First-principles data

At the r2SCAN+rVV10 level, the 180° domain wall on (31-40) in wurtzite InN (an IDB* with a kink every 3½ cells, whose step moves those kinks, at -4% biaxial strain across the polar axis) (remark: one structure has almost no gap) shows a mean bond length dav of In away from the domain wall of 2.124 angstrom, a ⟨d(In)⟩ at the DW of 2.115 angstrom and a mean bond length of In at the moving wall's transition state of 2.112 angstrom.
According to GGA-PBEsol, a Be dopant on a Ti site in C54-titanium disilicide (remark: not checked against measurements) has a lowest eigenvalue of the elastic dipole tensor (positive for lattice expansion) of -5.8 eV, an intermediate eigenvalue of the elastic dipole tensor (positive for lattice expansion) of -0.9 eV and a maximum eigenvalue of the elastic dipole tensor Pij (positive = expansive) of -0.9 eV.